Relaxed structures from a DFT study of an adlayer of acac on Al-terminated NiAl(100)

They can include metastable forms and reference structures, such as a clean host or a free molecule. Learned potentials proposed many of the starting structures, and made any amorphous part.

A slab (Al72C10H14Ni54O4), relaxed in rev-vdW-DF2 with the first 72 atoms held:
154
Lattice="12.2214 0 0 0 12.2214 0 0 0 30" pbc="T T F"
Al 2.037 0 6
Al 6.111 0 6
Al 10.184 0 6
Al 0 2.037 6
Al 4.074 2.037 6
Al 8.148 2.037 6
Al 2.037 4.074 6
Al 6.111 4.074 6
Al 10.184 4.074 6
Al 0 6.111 6
Al 4.074 6.111 6
Al 8.148 6.111 6
Al 2.037 8.148 6
Al 6.111 8.148 6
Al 10.184 8.148 6
Al 0 10.184 6
Al 4.074 10.184 6
Al 8.148 10.184 6
Ni 0 0 7.44
Ni 4.074 0 7.44
Ni 8.148 0 7.44
Ni 2.037 2.037 7.44
Ni 6.111 2.037 7.44
Ni 10.184 2.037 7.44
Ni 0 4.074 7.44
Ni 4.074 4.074 7.44
Ni 8.148 4.074 7.44
Ni 2.037 6.111 7.44
Ni 6.111 6.111 7.44
Ni 10.184 6.111 7.44
Ni 0 8.148 7.44
Ni 4.074 8.148 7.44
Ni 8.148 8.148 7.44
Ni 2.037 10.184 7.44
Ni 6.111 10.184 7.44
Ni 10.184 10.184 7.44
Al 2.037 0 8.881
Al 6.111 0 8.881
Al 10.184 0 8.881
Al 0 2.037 8.881
Al 4.074 2.037 8.881
Al 8.148 2.037 8.881
Al 2.037 4.074 8.881
Al 6.111 4.074 8.881
Al 10.184 4.074 8.881
Al 0 6.111 8.881
Al 4.074 6.111 8.881
Al 8.148 6.111 8.881
Al 2.037 8.148 8.881
Al 6.111 8.148 8.881
Al 10.184 8.148 8.881
Al 0 10.184 8.881
Al 4.074 10.184 8.881
Al 8.148 10.184 8.881
Ni 0 0 10.321
Ni 4.074 0 10.321
Ni 8.148 0 10.321
Ni 2.037 2.037 10.321
Ni 6.111 2.037 10.321
Ni 10.184 2.037 10.321
Ni 0 4.074 10.321
Ni 4.074 4.074 10.321
Ni 8.148 4.074 10.321
Ni 2.037 6.111 10.321
Ni 6.111 6.111 10.321
Ni 10.184 6.111 10.321
Ni 0 8.148 10.321
Ni 4.074 8.148 10.321
Ni 8.148 8.148 10.321
Ni 2.037 10.184 10.321
Ni 6.111 10.184 10.321
Ni 10.184 10.184 10.321
Al 0.022 6.117 11.75
Al 2.044 0 11.77
Al 10.209 0.002 11.774
Al 4.085 2.024 11.763
Al 8.149 2.044 11.781
Al 12.219 2.042 11.782
Al 10.183 4.05 11.765
Al 2.019 4.08 11.758
Al 6.115 4.072 11.771
Al 4.066 6.116 11.761
Al 8.132 6.105 11.782
Al 2.024 8.144 11.763
Al 6.106 8.15 11.769
Al 10.19 8.158 11.766
Al 4.084 10.199 11.769
Al 8.144 10.17 11.76
Al 12.217 10.186 11.78
Al 6.098 12.218 11.761
Ni 4.049 4.092 13.145
Ni 10.218 6.087 13.128
Ni 2.068 2.018 13.175
Ni 6.123 1.993 13.223
Ni 4.043 8.139 13.17
Ni 8.158 8.133 13.241
Ni 2.055 10.202 13.178
Ni 8.158 12.196 13.154
Ni 0.015 0.011 13.309
Ni 4.102 0.008 13.348
Ni 10.165 2.016 13.294
Ni 8.15 4.089 13.29
Ni 12.206 4.146 13.26
Ni 2.012 6.11 13.311
Ni 6.086 6.099 13.299
Ni 12.22 8.107 13.273
Ni 6.109 10.242 13.282
Ni 10.164 10.202 13.294
Al 2.052 0.006 14.636
Al 0.029 2.086 14.58
Al 4.078 2.103 14.603
Al 2.054 4.029 14.576
Al 6.061 4.033 14.588
Al 10.173 4.083 14.637
Al 4.048 6.108 14.623
Al 10.18 8.139 14.609
Al 2.051 8.197 14.61
Al 6.067 8.167 14.558
Al 4.059 10.141 14.615
Al 0.031 10.165 14.586
Al 8.102 10.156 14.628
Al 6.135 0.021 14.676
Al 10.161 0.016 14.665
Al 8.13 2.059 14.678
Al 8.142 6.12 14.67
Al 12.207 6.151 14.682
O 10.156 7.402 16.215
O 6.785 0.183 16.306
O 0.068 5.65 16.438
C 9.229 6.326 16.427
O 8.463 10.177 16.407
C 7.928 1.028 16.47
C 9.217 0.207 16.703
C 9.985 5.017 16.696
C 11.36 4.913 16.991
C 9.261 11.044 16.97
H 9.962 0.771 17.281
H 9.374 4.305 17.263
H 0.465 3.292 17.465
H 7.83 7.603 17.478
H 10.666 9.506 17.51
H 6.806 2.538 17.553
C 7.677 1.883 17.715
C 8.379 6.664 17.654
C 11.879 3.876 17.939
H 7.647 5.868 17.868
C 10.275 10.457 17.904
H 8.545 2.514 17.962
H 11.089 11.159 18.126
H 11.091 3.203 18.302
H 9.022 6.804 18.543
H 7.461 1.233 18.582
H 0.105 4.397 18.802
H 9.759 10.22 18.851

A slab (Al72C10H14Ni54O4), relaxed in rev-vdW-DF2 with the first 72 atoms held:
154
Lattice="12.2214 0 0 0 12.2214 0 0 0 30" pbc="T T F"
Al 2.037 0 6
Al 6.111 0 6
Al 10.184 0 6
Al 0 2.037 6
Al 4.074 2.037 6
Al 8.148 2.037 6
Al 2.037 4.074 6
Al 6.111 4.074 6
Al 10.184 4.074 6
Al 0 6.111 6
Al 4.074 6.111 6
Al 8.148 6.111 6
Al 2.037 8.148 6
Al 6.111 8.148 6
Al 10.184 8.148 6
Al 0 10.184 6
Al 4.074 10.184 6
Al 8.148 10.184 6
Ni 0 0 7.44
Ni 4.074 0 7.44
Ni 8.148 0 7.44
Ni 2.037 2.037 7.44
Ni 6.111 2.037 7.44
Ni 10.184 2.037 7.44
Ni 0 4.074 7.44
Ni 4.074 4.074 7.44
Ni 8.148 4.074 7.44
Ni 2.037 6.111 7.44
Ni 6.111 6.111 7.44
Ni 10.184 6.111 7.44
Ni 0 8.148 7.44
Ni 4.074 8.148 7.44
Ni 8.148 8.148 7.44
Ni 2.037 10.184 7.44
Ni 6.111 10.184 7.44
Ni 10.184 10.184 7.44
Al 2.037 0 8.881
Al 6.111 0 8.881
Al 10.184 0 8.881
Al 0 2.037 8.881
Al 4.074 2.037 8.881
Al 8.148 2.037 8.881
Al 2.037 4.074 8.881
Al 6.111 4.074 8.881
Al 10.184 4.074 8.881
Al 0 6.111 8.881
Al 4.074 6.111 8.881
Al 8.148 6.111 8.881
Al 2.037 8.148 8.881
Al 6.111 8.148 8.881
Al 10.184 8.148 8.881
Al 0 10.184 8.881
Al 4.074 10.184 8.881
Al 8.148 10.184 8.881
Ni 0 0 10.321
Ni 4.074 0 10.321
Ni 8.148 0 10.321
Ni 2.037 2.037 10.321
Ni 6.111 2.037 10.321
Ni 10.184 2.037 10.321
Ni 0 4.074 10.321
Ni 4.074 4.074 10.321
Ni 8.148 4.074 10.321
Ni 2.037 6.111 10.321
Ni 6.111 6.111 10.321
Ni 10.184 6.111 10.321
Ni 0 8.148 10.321
Ni 4.074 8.148 10.321
Ni 8.148 8.148 10.321
Ni 2.037 10.184 10.321
Ni 6.111 10.184 10.321
Ni 10.184 10.184 10.321
Al 2.031 0.023 11.765
Al 0.002 2.033 11.778
Al 4.083 2.027 11.776
Al 8.154 2.061 11.762
Al 2.038 4.073 11.759
Al 6.126 4.068 11.767
Al 10.173 4.058 11.766
Al 0.002 6.118 11.756
Al 4.068 6.12 11.76
Al 8.141 6.125 11.781
Al 2.037 8.135 11.76
Al 6.118 8.147 11.792
Al 10.164 8.156 11.786
Al 4.093 10.179 11.767
Al 8.141 10.16 11.784
Al 12.196 10.187 11.775
Al 6.102 12.216 11.767
Al 10.218 12.214 11.765
Ni 2.04 10.2 13.146
Ni 8.191 12.216 13.086
Ni 6.193 2.042 13.242
Ni 10.141 2.02 13.247
Ni 0.019 4.097 13.167
Ni 4.059 4.095 13.156
Ni 6.11 6.089 13.182
Ni 10.161 6.06 13.167
Ni 4.027 8.139 13.245
Ni 0.034 8.155 13.201
Ni 2.051 2.061 13.302
Ni 2.041 6.095 13.291
Ni 6.137 10.175 13.302
Ni 0.027 12.203 13.307
Ni 4.014 12.181 13.292
Ni 8.151 4.08 13.355
Ni 8.132 8.246 13.399
Ni 10.101 10.204 13.351
Al 6.049 0.036 14.543
Al 10.231 0.03 14.645
Al 4.126 2.086 14.566
Al 12.19 2.094 14.582
Al 2.042 4.084 14.638
Al 6.061 4.082 14.614
Al 10.234 4.071 14.625
Al 4.106 6.088 14.623
Al 8.139 6.144 14.612
Al 12.173 6.108 14.586
Al 2.022 8.119 14.649
Al 6.048 8.108 14.63
Al 10.229 8.091 14.568
Al 0.008 10.147 14.63
Al 4.046 10.136 14.634
Al 2.004 0.02 14.661
Al 8.162 2.002 14.689
Al 8.035 10.352 14.879
O 7.137 11.875 15.954
O 0.635 9.938 16.282
C 8.052 0.746 16.366
O 2.337 12.169 16.441
C 1.778 9.087 16.453
O 8.856 10.005 16.534
C 9.428 0.098 16.647
C 3.05 9.889 16.722
C 3.146 11.269 16.954
C 9.499 10.966 17.119
H 10.059 0.778 17.235
H 4.676 0.498 17.343
H 3.808 9.306 17.26
H 6.524 1.858 17.44
H 0.616 7.562 17.463
C 7.492 1.369 17.638
C 1.517 8.168 17.648
H 2.36 7.481 17.822
H 11.441 10.409 17.761
C 4.231 11.832 17.821
H 8.181 2.143 18.01
H 5.015 11.1 18.051
C 10.436 10.566 18.206
H 7.349 0.612 18.431
H 1.351 8.762 18.567
H 10.116 9.611 18.642
H 3.772 12.174 18.765
H 10.517 11.34 18.98

A slab (Al72C15H21Ni54O6), relaxed in rev-vdW-DF2 with the first 72 atoms held:
168
Lattice="12.2214 0 0 0 12.2214 0 0 0 30" pbc="T T F"
Al 2.037 0 6
Al 6.111 0 6
Al 10.184 0 6
Al 0 2.037 6
Al 4.074 2.037 6
Al 8.148 2.037 6
Al 2.037 4.074 6
Al 6.111 4.074 6
Al 10.184 4.074 6
Al 0 6.111 6
Al 4.074 6.111 6
Al 8.148 6.111 6
Al 2.037 8.148 6
Al 6.111 8.148 6
Al 10.184 8.148 6
Al 0 10.184 6
Al 4.074 10.184 6
Al 8.148 10.184 6
Ni 0 0 7.44
Ni 4.074 0 7.44
Ni 8.148 0 7.44
Ni 2.037 2.037 7.44
Ni 6.111 2.037 7.44
Ni 10.184 2.037 7.44
Ni 0 4.074 7.44
Ni 4.074 4.074 7.44
Ni 8.148 4.074 7.44
Ni 2.037 6.111 7.44
Ni 6.111 6.111 7.44
Ni 10.184 6.111 7.44
Ni 0 8.148 7.44
Ni 4.074 8.148 7.44
Ni 8.148 8.148 7.44
Ni 2.037 10.184 7.44
Ni 6.111 10.184 7.44
Ni 10.184 10.184 7.44
Al 2.037 0 8.881
Al 6.111 0 8.881
Al 10.184 0 8.881
Al 0 2.037 8.881
Al 4.074 2.037 8.881
Al 8.148 2.037 8.881
Al 2.037 4.074 8.881
Al 6.111 4.074 8.881
Al 10.184 4.074 8.881
Al 0 6.111 8.881
Al 4.074 6.111 8.881
Al 8.148 6.111 8.881
Al 2.037 8.148 8.881
Al 6.111 8.148 8.881
Al 10.184 8.148 8.881
Al 0 10.184 8.881
Al 4.074 10.184 8.881
Al 8.148 10.184 8.881
Ni 0 0 10.321
Ni 4.074 0 10.321
Ni 8.148 0 10.321
Ni 2.037 2.037 10.321
Ni 6.111 2.037 10.321
Ni 10.184 2.037 10.321
Ni 0 4.074 10.321
Ni 4.074 4.074 10.321
Ni 8.148 4.074 10.321
Ni 2.037 6.111 10.321
Ni 6.111 6.111 10.321
Ni 10.184 6.111 10.321
Ni 0 8.148 10.321
Ni 4.074 8.148 10.321
Ni 8.148 8.148 10.321
Ni 2.037 10.184 10.321
Ni 6.111 10.184 10.321
Ni 10.184 10.184 10.321
Al 12.206 2.029 11.741
Al 8.144 6.13 11.749
Al 6.13 8.136 11.749
Al 10.196 12.22 11.746
Al 4.08 2.044 11.782
Al 8.144 2.033 11.758
Al 2.037 4.088 11.769
Al 6.087 4.076 11.766
Al 10.191 4.077 11.753
Al 4.08 6.107 11.767
Al 12.215 6.106 11.768
Al 10.188 8.132 11.761
Al 2.035 8.157 11.768
Al 0.017 10.188 11.759
Al 4.071 10.199 11.755
Al 8.139 10.18 11.755
Al 2.033 12.213 11.753
Al 6.109 12.216 11.765
Ni 2.005 2.038 13.144
Ni 8.131 4.097 13.11
Ni 4.099 8.167 13.139
Ni 10.192 10.171 13.123
Ni 0.041 0.009 13.248
Ni 4.03 0.007 13.218
Ni 8.171 0.015 13.21
Ni 10.175 2.034 13.22
Ni 2.059 6.13 13.233
Ni 0.021 8.163 13.227
Ni 6.104 10.125 13.229
Ni 6.134 2.049 13.265
Ni 12.207 4.012 13.26
Ni 4.061 4.091 13.316
Ni 6.124 6.11 13.279
Ni 10.141 6.098 13.254
Ni 8.15 8.14 13.297
Ni 2.046 10.209 13.301
Al 12.212 6.094 14.54
Al 6.1 12.182 14.535
Al 8.158 2.013 14.648
Al 12.186 1.982 14.609
Al 2.017 4.053 14.639
Al 6.151 4.062 14.646
Al 10.158 4.061 14.604
Al 4.069 6.141 14.645
Al 8.174 6.089 14.634
Al 6.112 8.125 14.622
Al 2.026 8.163 14.639
Al 10.222 8.17 14.598
Al 4.081 10.177 14.621
Al 8.185 10.21 14.565
Al 12.18 10.199 14.596
Al 10.198 12.172 14.551
Al 2.048 0.017 14.666
Al 4.096 2.033 14.652
O 9.473 3.944 16.23
O 2.279 0.649 16.303
O 3.836 6.765 16.297
C 3.082 1.828 16.442
O -0.001 2.278 16.396
C 8.356 3.068 16.408
O 7.834 6.128 16.433
C 2.995 7.926 16.438
O 6.079 8.502 16.401
C 7.036 3.892 16.631
C 2.226 3.102 16.671
C 3.801 9.201 16.705
C 0.846 3.087 16.971
C 5.181 9.284 16.951
C 7.111 5.252 17.056
H 2.774 3.861 17.247
H 3.219 9.957 17.249
H 6.343 3.313 17.254
H 1.416 6.822 17.426
H 6.544 10.89 17.386
H 4.687 0.83 17.509
H 9.537 1.634 17.519
H 11.539 4.483 17.559
C 2.061 7.692 17.626
C 3.957 1.636 17.682
C 8.618 2.226 17.657
H 5.328 6.163 17.758
H 1.408 8.561 17.804
H 7.784 1.533 17.857
H 4.513 2.552 17.934
C 5.75 10.307 17.887
C 0.238 4.031 17.962
C 6.28 5.778 18.18
H 0.947 4.795 18.299
H 4.985 10.978 18.295
H 3.329 1.36 18.55
H 8.759 2.875 18.542
H 2.642 7.491 18.547
H 6.792 6.632 18.643
H 6.234 9.766 18.717
H 12.15 3.431 18.837
H 6.057 5.004 18.925

A slab (Al72C15H21Ni54O6), relaxed in rev-vdW-DF2 with the first 72 atoms held:
168
Lattice="12.2214 0 0 0 12.2214 0 0 0 30" pbc="T T F"
Al 2.037 0 6
Al 6.111 0 6
Al 10.184 0 6
Al 0 2.037 6
Al 4.074 2.037 6
Al 8.148 2.037 6
Al 2.037 4.074 6
Al 6.111 4.074 6
Al 10.184 4.074 6
Al 0 6.111 6
Al 4.074 6.111 6
Al 8.148 6.111 6
Al 2.037 8.148 6
Al 6.111 8.148 6
Al 10.184 8.148 6
Al 0 10.184 6
Al 4.074 10.184 6
Al 8.148 10.184 6
Ni 0 0 7.44
Ni 4.074 0 7.44
Ni 8.148 0 7.44
Ni 2.037 2.037 7.44
Ni 6.111 2.037 7.44
Ni 10.184 2.037 7.44
Ni 0 4.074 7.44
Ni 4.074 4.074 7.44
Ni 8.148 4.074 7.44
Ni 2.037 6.111 7.44
Ni 6.111 6.111 7.44
Ni 10.184 6.111 7.44
Ni 0 8.148 7.44
Ni 4.074 8.148 7.44
Ni 8.148 8.148 7.44
Ni 2.037 10.184 7.44
Ni 6.111 10.184 7.44
Ni 10.184 10.184 7.44
Al 2.037 0 8.881
Al 6.111 0 8.881
Al 10.184 0 8.881
Al 0 2.037 8.881
Al 4.074 2.037 8.881
Al 8.148 2.037 8.881
Al 2.037 4.074 8.881
Al 6.111 4.074 8.881
Al 10.184 4.074 8.881
Al 0 6.111 8.881
Al 4.074 6.111 8.881
Al 8.148 6.111 8.881
Al 2.037 8.148 8.881
Al 6.111 8.148 8.881
Al 10.184 8.148 8.881
Al 0 10.184 8.881
Al 4.074 10.184 8.881
Al 8.148 10.184 8.881
Ni 0 0 10.321
Ni 4.074 0 10.321
Ni 8.148 0 10.321
Ni 2.037 2.037 10.321
Ni 6.111 2.037 10.321
Ni 10.184 2.037 10.321
Ni 0 4.074 10.321
Ni 4.074 4.074 10.321
Ni 8.148 4.074 10.321
Ni 2.037 6.111 10.321
Ni 6.111 6.111 10.321
Ni 10.184 6.111 10.321
Ni 0 8.148 10.321
Ni 4.074 8.148 10.321
Ni 8.148 8.148 10.321
Ni 2.037 10.184 10.321
Ni 6.111 10.184 10.321
Ni 10.184 10.184 10.321
Al 0.026 6.111 11.749
Al 4.102 10.193 11.749
Al 2.035 0.015 11.763
Al 6.085 0.002 11.758
Al 10.204 0.013 11.766
Al 0.01 2.047 11.793
Al 4.057 2.024 11.774
Al 8.147 2.051 11.761
Al 2.023 4.051 11.776
Al 6.117 4.069 11.755
Al 10.185 4.056 11.752
Al 4.072 6.127 11.765
Al 8.145 6.105 11.758
Al 2.031 8.127 11.76
Al 6.101 8.148 11.762
Al 10.194 8.158 11.758
Al 8.136 10.172 11.751
Al 12.215 10.188 11.756
Ni 4.069 4.113 13.133
Ni 10.207 6.091 13.121
Ni 2.084 10.198 13.07
Ni 8.146 12.213 13.137
Ni 6.132 2.015 13.18
Ni 12.196 4.139 13.245
Ni 6.135 6.082 13.222
Ni 8.162 8.116 13.216
Ni 4.018 8.173 13.217
Ni 0.035 0.002 13.275
Ni 10.132 2.05 13.263
Ni 8.158 4.103 13.28
Ni 2.04 6.093 13.329
Ni 0.029 8.122 13.261
Ni 6.107 10.238 13.265
Ni 10.127 10.222 13.279
Ni 4.008 12.198 13.341
Ni 2.058 1.89 13.351
Al 6.077 8.129 14.528
Al 12.173 10.15 14.516
Al 6.121 0.039 14.618
Al 10.152 0.043 14.63
Al 4.122 2.093 14.568
Al 12.191 2.067 14.576
Al 2.058 4.004 14.555
Al 6.065 4.051 14.584
Al 10.176 4.1 14.629
Al 4.101 6.113 14.619
Al 12.216 6.147 14.649
Al 10.185 8.124 14.585
Al 4.11 10.147 14.636
Al 8.087 10.149 14.61
Al 8.115 2.077 14.653
Al 8.142 6.123 14.662
Al 2.046 8.196 14.659
Al 1.928 12.052 14.868
O 1.022 10.543 15.938
O 10.109 7.451 16.221
O 6.742 0.235 16.271
C 1.931 9.443 16.346
C 7.898 1.068 16.447
O 0.047 5.698 16.42
C 9.201 6.36 16.43
O 8.389 10.217 16.395
O 2.746 0.183 16.525
C 3.305 10.086 16.645
C 9.172 0.239 16.685
C 9.966 5.062 16.705
C 9.212 11.076 16.94
C 11.343 4.952 16.973
C 3.382 11.439 17.112
H 3.929 9.402 17.235
H 9.929 0.796 17.253
H 9.362 4.341 17.268
H 0.461 3.328 17.418
H 0.372 8.338 17.384
H 6.777 2.582 17.528
H 7.777 7.619 17.466
H 10.53 9.479 17.506
C 8.335 6.687 17.649
C 1.348 8.803 17.599
C 7.647 1.925 17.69
H 5.315 12.038 17.741
H 8.516 2.556 17.933
C 11.875 3.903 17.904
H 7.611 5.883 17.858
C 10.243 10.482 17.853
H 2.018 8.006 17.958
H 11.124 11.129 17.959
C 4.323 11.838 18.198
H 11.093 3.221 18.263
H 1.219 9.547 18.408
H 8.968 6.837 18.544
H 7.437 1.28 18.564
H 3.98 0.552 18.661
H 0.103 4.415 18.771
H 9.783 10.362 18.85
H 4.439 11.049 18.951

A slab (Al72C15H21Ni54O6), relaxed in rev-vdW-DF2 with the first 72 atoms held:
168
Lattice="12.2214 0 0 0 12.2214 0 0 0 30" pbc="T T F"
Al 2.037 0 6
Al 6.111 0 6
Al 10.184 0 6
Al 0 2.037 6
Al 4.074 2.037 6
Al 8.148 2.037 6
Al 2.037 4.074 6
Al 6.111 4.074 6
Al 10.184 4.074 6
Al 0 6.111 6
Al 4.074 6.111 6
Al 8.148 6.111 6
Al 2.037 8.148 6
Al 6.111 8.148 6
Al 10.184 8.148 6
Al 0 10.184 6
Al 4.074 10.184 6
Al 8.148 10.184 6
Ni 0 0 7.44
Ni 4.074 0 7.44
Ni 8.148 0 7.44
Ni 2.037 2.037 7.44
Ni 6.111 2.037 7.44
Ni 10.184 2.037 7.44
Ni 0 4.074 7.44
Ni 4.074 4.074 7.44
Ni 8.148 4.074 7.44
Ni 2.037 6.111 7.44
Ni 6.111 6.111 7.44
Ni 10.184 6.111 7.44
Ni 0 8.148 7.44
Ni 4.074 8.148 7.44
Ni 8.148 8.148 7.44
Ni 2.037 10.184 7.44
Ni 6.111 10.184 7.44
Ni 10.184 10.184 7.44
Al 2.037 0 8.881
Al 6.111 0 8.881
Al 10.184 0 8.881
Al 0 2.037 8.881
Al 4.074 2.037 8.881
Al 8.148 2.037 8.881
Al 2.037 4.074 8.881
Al 6.111 4.074 8.881
Al 10.184 4.074 8.881
Al 0 6.111 8.881
Al 4.074 6.111 8.881
Al 8.148 6.111 8.881
Al 2.037 8.148 8.881
Al 6.111 8.148 8.881
Al 10.184 8.148 8.881
Al 0 10.184 8.881
Al 4.074 10.184 8.881
Al 8.148 10.184 8.881
Ni 0 0 10.321
Ni 4.074 0 10.321
Ni 8.148 0 10.321
Ni 2.037 2.037 10.321
Ni 6.111 2.037 10.321
Ni 10.184 2.037 10.321
Ni 0 4.074 10.321
Ni 4.074 4.074 10.321
Ni 8.148 4.074 10.321
Ni 2.037 6.111 10.321
Ni 6.111 6.111 10.321
Ni 10.184 6.111 10.321
Ni 0 8.148 10.321
Ni 4.074 8.148 10.321
Ni 8.148 8.148 10.321
Ni 2.037 10.184 10.321
Ni 6.111 10.184 10.321
Ni 10.184 10.184 10.321
Al 10.182 4.05 11.749
Al 0.02 6.116 11.739
Al 2.038 0.015 11.757
Al 10.204 0.004 11.77
Al 0.001 2.042 11.777
Al 4.078 2.026 11.756
Al 8.149 2.044 11.76
Al 2.024 4.069 11.759
Al 6.12 4.068 11.752
Al 4.073 6.131 11.762
Al 8.138 6.104 11.762
Al 2.032 8.142 11.762
Al 6.097 8.147 11.768
Al 10.184 8.157 11.754
Al 4.09 10.192 11.759
Al 8.14 10.168 11.76
Al 12.214 10.19 11.766
Al 6.097 12.215 11.757
Ni 4.072 4.103 13.115
Ni 10.205 6.08 13.108
Ni 2.056 10.213 13.133
Ni 8.153 12.202 13.14
Ni 2.071 1.998 13.246
Ni 6.145 2.007 13.184
Ni 12.204 4.146 13.227
Ni 6.123 6.071 13.235
Ni 0.007 8.138 13.224
Ni 8.153 8.121 13.226
Ni 4.014 8.172 13.225
Ni 10.132 2.031 13.258
Ni 8.15 4.088 13.274
Ni 2.025 6.102 13.295
Ni 6.096 10.228 13.288
Ni 10.173 10.2 13.297
Ni 0.019 12.209 13.304
Ni 4.069 12.214 13.315
Al 12.204 2.087 14.54
Al 6.065 8.127 14.54
Al 6.123 0.029 14.64
Al 10.159 0.03 14.649
Al 4.12 2.108 14.553
Al 2.064 4.04 14.565
Al 6.066 4.04 14.585
Al 10.175 4.087 14.612
Al 4.087 6.098 14.605
Al 12.197 6.157 14.634
Al 10.186 8.119 14.58
Al 0.014 10.161 14.62
Al 8.099 10.151 14.612
Al 2.013 0.005 14.659
Al 8.124 2.063 14.663
Al 8.143 6.115 14.658
Al 2.03 8.152 14.658
Al 4.051 10.152 14.653
O 10.157 7.402 16.199
O 0.707 10.067 16.246
O 6.78 0.199 16.276
O 2.407 0.039 16.44
C 7.931 1.034 16.45
O 0.065 5.628 16.387
C 9.23 6.327 16.416
C 1.823 9.187 16.441
O 8.423 10.181 16.4
C 9.218 0.196 16.674
C 9.98 5.016 16.68
C 3.124 9.986 16.689
C 11.358 4.895 16.947
C 9.224 11.035 16.973
C 3.164 11.362 17.012
H 9.37 4.303 17.246
H 9.961 0.751 17.264
H 3.846 9.399 17.271
H 0.47 3.268 17.4
H 7.839 7.608 17.47
H 0.608 7.778 17.548
H 4.688 0.538 17.591
H 6.821 2.536 17.557
C 8.385 6.668 17.645
H 10.509 9.445 17.634
C 7.688 1.871 17.707
C 1.541 8.342 17.685
C 11.883 3.845 17.881
H 7.652 5.873 17.862
H 2.353 7.622 17.875
H 8.56 2.494 17.959
C 10.192 10.447 17.953
C 4.134 11.906 18.012
H 11.069 11.092 18.102
H 11.097 3.167 18.238
H 4.848 11.149 18.358
H 9.031 6.807 18.532
H 7.474 1.211 18.569
H 1.431 8.994 18.572
H 0.108 4.358 18.749
H 3.553 0.054 18.874
H 9.666 10.345 18.919
